DFT results

* ordered Hf0.5Ti0.5O2 (space group I41md): r2SCAN+D3(BJ)-ATM mixing energy relative to TiO2 and HfO2 in the P42/mnm structure 23.10 meV/atom
* ordered Hf0.75Ti0.25O2 (space group Immm): PBE+U+D3(BJ) mixing energy relative to TiO2 and HfO2 in the P42/mnm structure 17.40 meV/atom